Calculated properties

a-InGaZnO4 at a low density of 4.75 g/cm³, In atom (bonded to 5 O at 2.06 to 2.23 Å), pristine structure from quench run 3 / HSE06 on r2SCAN geometries (remark: such values missed their lab check, which had only other elements; a learned potential made the glass) / ¹¹⁵In quadrupolar coupling constant C_Q -180 MHz
unsupported (-111) nanosheet comprising 8 cationic layers of m-HfO2 (P21/c), 4 H2O adsorbed on each surface per 44 Å² cell / one-shot HSE06 on r2SCAN+rVV10 orbitals and geometries (remark: not checked against measurements; some molecules are loosely bound and turn easily; sensitive to the arrangement of H; the k-mesh can miss a band edge) / IP (average of both sides) 6.22 eV / average electron affinity (EA) of the top and bottom surfaces 0.61 eV / computed bandgap energy (counting any surface states) 5.62 eV
amorphous 1:1:2 indium-gallium-zinc oxide, Ga atom (bonded to 4 O at 1.83 to 1.85 Å), pristine structure from quench run 3 / HSE06 on r2SCAN geometries (remark: such values missed their lab check; a learned potential made the glass) / ⁷¹Ga quadrupolar coupling constant C_Q 6.5 MHz
zircon-type O4SiZr, Gd_Si center, optimal growth conditions for doping, Gd at -8.08 eV and Si at -7.11 eV on a chemical-potential scale where the pure elements are 0 / r2SCAN with HSE06 band edges (remark: not converged with the cell's size; the guest's 4f shell is frozen; not checked against measurements) / formation energy (charge +3, Fermi level at VBM) 2.67 eV / formation energy (charge +2, Fermi level at VBM) 3.05 eV / formation energy (charge +1, Fermi level at VBM) 4.44 eV / formation energy (charge -1, Fermi level at VBM) 7.73 eV / E_form (E_F at midgap) 4.50 eV
reaction Ir(cod)* + O* → Ir* + cyclo[CH(O)CH2CH2CHCHCH2CH2CH]* on Ir(211), cod: 1,5-cyclooctadiene / RPBE//rev-vdW-DF2 (remark: this method puts whole depositions too far uphill) / reaction energy E_rxn, non-interacting separate adsorbates 1.30 eV
zircon-type HfO4Si, Si_Hf center, q = -2 / DFT (r2SCAN) (remark: such values missed their lab check; the frozen core may make Si's shifts 10 to 20% too large) / initial-state chemical shift of the silicon 2p binding energy for one atom 0.0 Å from the centre of the defect, referenced to the perfect lattice -1.80 eV / initial-state chemical shift of the silicon 2p binding energy for one atom 2.9 Å from the centre of the defect, referenced to the perfect lattice -0.78 eV / initial-state chemical shift of the silicon 2p binding energy for one atom 3.1 Å from the centre of the defect, referenced to the perfect lattice -0.96 eV / Si 2p binding energy shift from the defect-free crystal in the initial-state approximation, for one atom 3.4 Å from the defect centre (lower value of 2 site types at this distance) -0.42 eV / initial-state Si 2p core-level shift (CLS, binding-energy scale) from pristine bulk for one atom in the shell 3.4 Å from the defect center, higher in value of the shell's 2 site classes -0.34 eV / initial-state chemical shift of the silicon 2p binding energy for one atom 4.0 Å from the centre of the defect, referenced to the perfect lattice -1.01 eV
C (Fd-3m), Hf migration by the interstitial mechanism, path: the lowest for long-range travel, charge 0 / DFT-PBEsol (remark: a rival form or path lies close; the same calculation in r2SCAN missed its lab check) / minimum eigenvalue of ΔP_ij = P_ij(saddle) − ⟨P_ij(ground state)⟩, averaged over orientations, P being the elastic dipole tensor (positive for expansion) -41.5 eV / middle eigenvalue of ΔP = P_saddle − ⟨P_ground state⟩, with ⟨ ⟩ the average over orientations (positive for lattice expansion) 5.2 eV / highest principal value of the activation elastic dipole tensor (saddle point minus orientation-averaged ground state, positive for expansion) 48.1 eV
AsH3 adsorbed on Cl-terminated Si(100)-(2×1) with one Cl per dimer atom, coverage 0.85 × 10¹⁴ cm⁻², molecular state / r2SCAN+rVV10 / energy cost of deforming the surface to its adsorbed geometry 0.00 eV / E_def(adsorbate) 0.00 eV / interaction energy of the strained adsorbate and surface in the distortion/interaction analysis -0.15 eV / change in nonlocal dispersion energy on adsorption -0.10 eV / ΔE_ZPE on adsorption 0.02 eV / maximum adsorbate vibrational wavenumber (harmonic approximation) 2212 1/cm
amorphous 3:1:1 indium-gallium-zinc oxide, In atom (neighbours O at 2.06, 2.08, 2.12, 2.12 and 2.62 Å; nearest metal Zn at 3.00 Å; 2.59 Å from the defect) at an O vacancy (charge +2; the missing O was bonded to 2 In and 1 Zn; nearest metals In at 2.6 Å, In at 2.6 Å, Zn at 2.9 Å, Ga at 3.1 Å and In at 3.5 Å) / DFT (r2SCAN) (remark: such values missed their lab check, which had only other elements; a learned potential made the glass; includes a lasting rearrangement of the glass) / ¹¹⁵In quadrupolar coupling constant C_Q 427 MHz / quadrupolar asymmetry parameter η_Q 0.27
amorphous In-Ga-Zn oxide (In:Ga:Zn = 3:1:2), O atom (bonded to 2 In and 1 Zn; to 2 In and 2 Zn without the defect; 2.79 Å from the defect) at an O vacancy holding one H (charge -1; as H on metal; the missing O was bonded to 2 In and 2 Zn; nearest metals In at 1.3 Å, In at 1.7 Å, In at 2.8 Å, Zn at 3.8 Å and Ga at 3.8 Å) / DFT (r2SCAN) (remark: such values missed their lab check; a learned potential made the glass; metals trap two of the electrons, and in HSE06 such forms are almost never as stable as charge +1) / nuclear quadrupole coupling constant C_Q of ¹⁷O 5.26 MHz / quadrupolar asymmetry parameter η_Q 0.52
MeCHO adsorbed on amorphous Al2O3 with 7.2 OH per nm², coverage 0.90 per nm², reacted: 1 of its C on 1 O, its O on 2 Al, H2O came loose from the slab, and in the surface 2 Al-O and 1 O-H bonds opened and 1 O-H bond formed / HSE06-D3//r2SCAN+rVV10 (remark: not checked against measurements; one small patch, and a learned potential made the glass; the surface is metastable, as it has a lower form; other products may be lower) / reactive adsorption energy relative to the gas-phase molecule (negative = exothermic) -1.19 eV
Al3Pd2 (#164), Pd excess of 0.2 at.% / r2SCAN + transition-state theory with r2SCAN vibrations (remark: this method missed its lab check on diffusion in compounds; a lower path may exist) / activation energy for net-transport (non-tracer) diffusion of Al in the basal plane at 300 °C 2.07 eV / log10 of the mass-transport (not tracer) diffusion coefficient of Al in cm²/s at 100 °C in the basal plane -26.7 / log10 of the mass-transport (not tracer) diffusion coefficient of Al in cm²/s at 300 °C in the basal plane -16.9 / log10 of the mass-transport (not tracer) diffusion coefficient of Al in cm²/s at 400 °C in the basal plane -14.2 / basal-plane Arrhenius prefactor of the net-transport diffusivity of Al, not tracer 20 cm²/s / activation volume for net-transport (non-tracer) diffusion of Al in the basal plane -0.87 atomic volumes
Sc + Hg system (two neutral atoms in free space), lowest electronic state found, head-on collision, vs. center-of-mass energy / scalar-relativistic PBE0 (remark: not checked against measurements) / classical turning point at 1000 eV 0.642 Å / classical turning point at 3000 eV 0.4546 Å
titanium-doped tetragonal-phase ZrO2 (P42/nmc), doping level 12.5% of cation sites, in-plane lattice fixed to the polar phase's (001) plane at -2% biaxial strain, most stable orientation of this phase, one Zr28Ti4O64 special quasirandom structure / DFT (r2SCAN) (remark: not checked against measurements; the tetragonal cell is distorted, and is tetragonal only on average) / pseudocubic lattice parameter, shortest axis 4.929 Å / length of the middle pseudocubic axis 5.140 Å / longest pseudocubic lattice constant 5.189 Å
pristine (100) surface of TiN, reaction SiMe3(OMe) → C4H11OSi* + H* (by C-H scission, on the surface's metal atoms; SiMe3(OMe) = methoxytrimethylsilane), 1.16 nm² supercell / rev-vdW-DF2//r2SCAN+rVV10 (remark: r2SCAN+rVV10 missed its lab check on barriers) / reaction barrier from the adsorbed state 1.54 eV / energy of the transition state with respect to the separated reactants 0.71 eV
Co_6 cluster supported on a WS2 monolayer, lowest total energy among the structures sampled, no cluster-surface reaction / r2SCAN+rVV10 (remark: this method missed its lab check; rests on an intact structure that is metastable against reacting with the surface; the reference is hcp Co, though this method puts fcc lower) / per-atom energy with the bulk metal as zero 1.97 eV